{"formula": "Fe3GeO4", "sg": "No. 121", "case": "P = 6 GPa", "xc": "PBEsol+DMFT", "remark": "not the ground state", "largest screened d-shell local moment in the paramagnetic phase [Bohr magnetons]": 3.782, "highest instantaneous on-site magnetic moment of the d electrons [Bohr magnetons]": 3.818}
{"formula": "MnCo2Fe9", "sg": "P4/mmm", "xc": "PBEsol+DMFT", "largest screened d-shell local moment in the paramagnetic phase [Bohr magnetons]": 0.867, "highest instantaneous on-site magnetic moment of the d electrons [Bohr magnetons]": 2.175, "ratio of the quasiparticle effective mass to the band mass": 2.038}